Simulation summary

alpha-aluminum oxide, Si–H defect pair (Si_Al–H_i), charge 0, C1 symmetry, atom: the defect's Si, with 1 H and 5 O as neighbours by r²SCAN (remark: the structure may be metastable in r2SCAN) → single-atom (Einstein) wavenumber (stiffest axis, with all other atoms held) 713 cm-1, single-atom (Einstein) wavenumber (middle axis, with all other atoms held) 424 cm-1, single-atom (Einstein) wavenumber (softest axis, with all other atoms held) 405 cm-1
alpha-quartz silica in P3_221, N substitutional on O (N_O), charge 0, C1 symmetry, atom: the defect's N, with 2 Si as neighbours by r²SCAN → single-atom (Einstein) wavenumber (stiffest axis, with all other atoms held) 974 cm-1, single-atom (Einstein) wavenumber (middle axis, with all other atoms held) 450 cm-1, single-atom (Einstein) wavenumber (softest axis, with all other atoms held) 329 cm-1
4H-silicon carbide in P6_3mc, B interstitial (B_i), 4H polytype, charge +2, C3v symmetry, atom: the defect's B, with 3 C and 3 Si as neighbours by HSE06 at r2SCAN's lattice → single-atom (Einstein) wavenumber (stiffest axis, with all other atoms held) 684 cm-1
m-hafnia, N–H defect pair (N_O–H_i), charge +2, at a 3-fold site of O, C1 symmetry, atom: the defect's N, with 1 H, 1 O and 2 Hf as neighbours by r²SCAN → single-atom (Einstein) wavenumber (stiffest axis, with all other atoms held) 993 cm-1, single-atom (Einstein) wavenumber (middle axis, with all other atoms held) 705 cm-1, single-atom (Einstein) wavenumber (softest axis, with all other atoms held) 545 cm-1
silicon-I, C–vacancy pair (C_Si–V_Si), charge -2, C1 but nearly Cs symmetry, atom: the defect's C, with 3 Si as neighbours by r²SCAN (remark: the ground state's spin is unsure) → single-atom (Einstein) wavenumber (stiffest axis, with all other atoms held) 714 cm-1, single-atom (Einstein) wavenumber (middle axis, with all other atoms held) 709 cm-1, single-atom (Einstein) wavenumber (softest axis, with all other atoms held) 321 cm-1
beta-Si3N4 in P63/m, P on Si's site, charge +1, Cs symmetry, atom: the defect's P, with 4 N as neighbours by r²SCAN → single-atom (Einstein) wavenumber (stiffest axis, with all other atoms held) 641 cm-1, single-atom (Einstein) wavenumber (middle axis, with all other atoms held) 631 cm-1, single-atom (Einstein) wavenumber (softest axis, with all other atoms held) 605 cm-1
β-gallium(III) oxide, S–H defect pair (S_O–H_i), charge +1, at a 3-fold site of O, C1 symmetry, atom: the defect's H, with 1 O as neighbours by r²SCAN (remark: the structure may be metastable in r2SCAN) → single-atom (Einstein) wavenumber (stiffest axis, with all other atoms held) 3354 cm-1, single-atom (Einstein) wavenumber (middle axis, with all other atoms held) 976 cm-1, single-atom (Einstein) wavenumber (softest axis, with all other atoms held) 644 cm-1
wurtzite gallium nitride, Li–Sn defect pair (Li_Ga–Sn_Ga), charge 0, C1 symmetry, atom: the defect's Li, with 4 N as neighbours by r²SCAN → single-atom (Einstein) wavenumber (stiffest axis, with all other atoms held) 495 cm-1, single-atom (Einstein) wavenumber (middle axis, with all other atoms held) 477 cm-1, single-atom (Einstein) wavenumber (softest axis, with all other atoms held) 363 cm-1